First-principles data

r2SCAN+rVV10 gives the (10-10) facet of hexagonal FePt2 (P-62m, No. 189) (6.4 Å thick film) a magnetic moment of 1.39 μ_B/atom.
PBEsol predicts that the (010) facet of monoclinic O7Ti2V2 (C2/m, No. 12) (8.6 Å thick film) has a magnetic moment of 0.36 μ_B/atom.
HISS predicts that the (010) surface of BaVSn2F8 (P-1) (5.5 Å film) has a magnetic moment of 0.25 μ_B/atom.
r2SCAN predicts that the (100) facet of tetragonal BaFeSi3 (I4mm, No. 107) (12.7 Å thick film) has a magnetic moment of 0.36 μ_B/atom.